Q: What does PBE give for PdAg2Cu3Sn2 (Pm) (+3% shear strain between [010] and [001])?
A: The mean distance to the nearest neighbour is 2.751 Å, the shortest distance from Pd to its first shell of neighbours is 2.766 Å and the longest distance from Pd to its first shell of neighbours is 3.039 Å.

Task: estimate the rVV10 result for B$_{2}$NAs (P$\bar{3}$m1, #164) (on the lattice of B2NP) (remark: doubtful).
Answer: mean distance to the nearest neighbour 1.702 Å and mean distance from the As site to its 3 nearest neighbours 2.131 Å

Q: What does PBEsol give for a 2D sheet of Al$_{2}$BeS$_{4}$?
A: The mean distance to the nearest neighbour is 2.238 Å, the height between the outermost atoms is 8.777 Å, the lattice constant a is 3.537 Å and the mean distance from the Be site to its 6 nearest neighbours is 2.345 Å.

Q: What does PBEsol give for Hg$_{2}$MnS$_{3}$ (I$\bar{4}$m2, #119) (+1.5% biaxial strain in the (100) plane, other dimensions held)?
A: The mean distance to the nearest neighbour is 2.467 Å, the shortest distance from Mn to its first shell of neighbours is 2.376 Å and the longest distance from Mn to its first shell of neighbours is 2.380 Å.

Task: estimate the PBE result for lead zirconate titanate 50/50 (Amm2, #38) (-2.25% biaxial strain in the (001) plane, other dimensions held).
Answer: mean distance to the nearest neighbour 2.028 Å, shortest distance from Pb to its first shell of neighbours 2.470 Å and longest distance from Pb to its first shell of neighbours 2.928 Å

Task: estimate the PBEsol result for α-trisilicon tetranitride (P31c, #159) (+1.5% uniaxial strain along [1-100], other dimensions held).
Answer: mean distance to the nearest neighbour 1.739 Å, shortest distance from N to its first shell of neighbours 1.731 Å and longest distance from N to its first shell of neighbours 1.761 Å

Task: estimate the PBE result for a 2D sheet of GST-124 (+2% uniaxial strain along a shortest lattice vector).
Answer: mean distance to the nearest neighbour 3.004 Å, height between the outermost atoms 10.80 Å, shortest distance from Ge to its first shell of neighbours 3.007 Å, longest distance from Ge to its first shell of neighbours 3.025 Å and transverse strain in the plane -0.444 %

Task: estimate the PBE result for HfZr2TiSi8 (Cm) (+4.5% shear strain between [001] and [010]).
Answer: mean distance to the nearest neighbour 2.520 Å, shortest distance from Zr to its first shell of neighbours 2.660 Å and longest distance from Zr to its first shell of neighbours 3.025 Å

Q: What does PBE+D3(BJ) give for SnSSe (P3m1) (+1.6% biaxial strain in the (0001) plane, other dimensions held)?
A: The mean distance to the nearest neighbour is 2.664 Å, the shortest distance from Sn to its first shell of neighbours is 2.618 Å and the longest distance from Sn to its first shell of neighbours is 2.724 Å.

Task: estimate the PBEsol result for TiPtLa$_{2}$S$_{6}$ (Fm$\bar{3}$m, #225) (on the lattice of La2NiTiS6).
Answer: mean distance to the nearest neighbour 2.473 Å and mean distance from the Pt site to its 6 nearest neighbours 2.293 Å

Q: What does r²SCAN give for Mg2Cu (P6222) (+2% uniaxial strain along [1-100], other dimensions held)?
A: The mean distance to the nearest neighbour is 2.690 Å, the shortest distance from Cu to its first shell of neighbours is 2.610 Å and the longest distance from Cu to its first shell of neighbours is 2.746 Å.

Q: What does PBE give for Al$_{2}$Ni$_{3}$Pt$_{3}$ (Pmmm, #47) (+2.4% biaxial strain in the (001) plane, other dimensions held)?
A: The mean distance to the nearest neighbour is 2.623 Å, the shortest distance from Al to its first shell of neighbours is 2.596 Å and the longest distance from Al to its first shell of neighbours is 2.800 Å.

Task: estimate the PBE result for Cu$_{2}$H (C2/m, #12) (on the lattice of V2H).
Answer: mean distance to the nearest neighbour 1.827 Å and mean distance from the Cu site to its first shell of neighbours 1.827 Å

Task: estimate the r²SCAN result for Pt$_{3}$TiSi$_{4}$ (Pm, #6) (-2.25% biaxial strain in the (001) plane, other dimensions held).
Answer: mean distance to the nearest neighbour 2.424 Å, shortest distance from Si to its first shell of neighbours 2.382 Å and longest distance from Si to its first shell of neighbours 2.718 Å

Task: estimate the PBEsol result for a 2D sheet of zirconium(IV) selenide.
Answer: mean distance to the nearest neighbour 2.673 Å, height between the outermost atoms 3.159 Å, lattice constant a 3.735 Å and mean distance from the Zr site to its 6 nearest neighbours 2.673 Å

Q: What does PBE+D3(BJ) give for NbSeTe (P3m1) (+2.25% biaxial strain in the (0001) plane, other dimensions held)?
A: The mean distance to the nearest neighbour is 2.688 Å, the shortest distance from Nb to its first shell of neighbours is 2.604 Å and the longest distance from Nb to its first shell of neighbours is 2.810 Å.

Q: What does PBE give for nickel monophosphide (P6$_{3}$/mmc, #194) (on the lattice of NiAs)?
A: The mean distance to the nearest neighbour is 2.455 Å and the mean distance from the P site to its 6 nearest neighbours is 2.455 Å.

Q: What does PBE give for ZnGeSb$_{2}$ (I$\bar{4}$2d, #122) (on the lattice of ZnSnSb2)?
A: The mean distance to the nearest neighbour is 2.766 Å and the mean distance from the Ge site to its 4 nearest neighbours is 2.779 Å.

Q: What does PBE give for stannic selenide (P4$_{2}$/nmc, #137) (on the lattice of ZrSe2)?
A: The mean distance to the nearest neighbour is 2.649 Å and the mean distance from the Sn site to its 4 nearest neighbours is 2.649 Å.

Task: estimate the PBE result for Li2MgMn3O8 (R-3m) (-2.4% biaxial strain in the (0001) plane, other dimensions held).
Answer: mean distance to the nearest neighbour 1.903 Å, shortest distance from Mg to its first shell of neighbours 2.043 Å and longest distance from Mg to its first shell of neighbours 2.043 Å

Q: What does PBEsol give for CoIrRu (P3m1, #156) (-2.25% biaxial strain in the (0001) plane, other dimensions held)?
A: The mean distance to the nearest neighbour is 2.529 Å, the shortest distance from Ir to its first shell of neighbours is 2.568 Å and the longest distance from Ir to its first shell of neighbours is 2.670 Å.

Task: estimate the LDA result for rock-salt indium(II) telluride (+1% biaxial strain in the (001) plane, other dimensions held).
Answer: mean distance to the nearest neighbour 3.039 Å, shortest distance from Te to its first shell of neighbours 3.039 Å and longest distance from Te to its first shell of neighbours 3.069 Å

Q: What does PBE+D3(BJ) give for ordered WS$_{1.75}$Se$_{0.25}$ (Pm, #6) (-2.4% biaxial strain in the (001) plane, other dimensions held)?
A: The mean distance to the nearest neighbour is 2.402 Å, the shortest distance from W to its first shell of neighbours is 2.388 Å and the longest distance from W to its first shell of neighbours is 2.518 Å.

Q: What does PBE give for ordered Zr$_{0.5}$Ti$_{0.5}$O$_{2}$ (Cmmm, #65) (+1.5% shear strain between [100] and [001])?
A: The mean distance to the nearest neighbour is 2.004 Å, the shortest distance from O to its first shell of neighbours is 1.976 Å and the longest distance from O to its first shell of neighbours is 2.129 Å.

Task: estimate the PBEsol result for Cu$_{4}$RuCo (R$\bar{3}$m, #166) (on the lattice of CoNiCu4).
Answer: mean distance to the nearest neighbour 2.287 Å and mean distance from the Ru site to its 8 nearest neighbours 2.390 Å

Task: estimate the PBE+D3(BJ) result for ZrBaTe$_{6}$ (Amm2, #38) (+1.5% biaxial strain in the (001) plane, other dimensions held).
Answer: mean distance to the nearest neighbour 3.110 Å, shortest distance from Zr to its first shell of neighbours 2.932 Å and longest distance from Zr to its first shell of neighbours 3.228 Å

Task: estimate the PBEsol result for ordered Sr$_{0.5}$Ca$_{0.5}$O (P$\bar{6}$m2, #187) (on the lattice of BaCaO2).
Answer: mean distance to the nearest neighbour 2.551 Å and mean distance from the Sr site to its 6 nearest neighbours 2.607 Å

Task: estimate the PBEsol result for ZrTaCN (R3m, #160) (on the lattice of TaNbCN).
Answer: mean distance to the nearest neighbour 2.187 Å and mean distance from the Zr site to its 6 nearest neighbours 2.249 Å

Q: What does PBEsol give for PtCo$_{4}$Ge (P$\bar{6}$m2, #187) (on the lattice of Co4NiGe)?
A: The mean distance to the nearest neighbour is 2.328 Å and the mean distance from the Pt site to its 11 nearest neighbours is 2.474 Å.

Task: estimate the PBEsol result for VP$_{2}$O$_{7}$ (P2$_{1}$/c, #14) (-2.4% biaxial strain in the (001) plane, other dimensions held).
Answer: mean distance to the nearest neighbour 1.562 Å, shortest distance from O to its first shell of neighbours 1.509 Å and longest distance from O to its first shell of neighbours 1.605 Å

Q: What does PBEsol give for a 2D sheet of GeSb$_{2}$Se$_{2}$Te$_{2}$ (+1.5% uniaxial strain along a shortest lattice vector)?
A: The mean distance to the nearest neighbour is 2.831 Å, the height between the outermost atoms is 10.68 Å, the shortest distance from Se to its first shell of neighbours is 2.617 Å, the longest distance from Se to its first shell of neighbours is 2.794 Å and the transverse strain in the plane is -0.424 %.

Task: estimate the PBEsol result for Ca2RuO4 (Cmce) (+1.5% uniaxial strain along [010], other dimensions held).
Answer: mean distance to the nearest neighbour 2.059 Å, shortest distance from O to its first shell of neighbours 1.925 Å and longest distance from O to its first shell of neighbours 2.257 Å